Crystal  Symmetry  Method  Remark  Enthalpy of mixing ΔH_mix from the Pbam end members NaTe and CsTe [meV per atom]
Cs5Na3Te8  Cm  r2SCAN  doubtful: it includes the strain energy of another functional's geometry  29.64